1. Rb₂NaTeH in No. 123: PET-OMat-S (machine-learned potential) C44 13.93 GPa, Poisson's ratio νH in the Hill approximation 0.237, longitudinal sound velocity vl (polycrystalline) 2.933 km/s, transverse sound velocity vt of the polycrystalline aggregate 1.722 km/s, Debye temperature from elastic wave velocities 178.7 K